## Np3CmO8 (space group P-1), 237Np Mössbauer spectroscopy
r²SCAN results
average Mössbauer isomer shift (IS) referenced to NpAl2: -12 mm/s

## Cd3NpO6 (space group R-3), 237Np Mössbauer spectroscopy
r²SCAN results
average Mössbauer isomer shift (IS) referenced to NpAl2: -61 mm/s

## K2Np3O14Se2 (space group P-1), 237Np Mössbauer spectroscopy
r²SCAN results
average Mössbauer isomer shift (IS) referenced to NpAl2: -48 mm/s

## B2CNp (space group R-3m), 237Np Mössbauer spectroscopy
r²SCAN results
average Mössbauer isomer shift (IS) referenced to NpAl2: 7 mm/s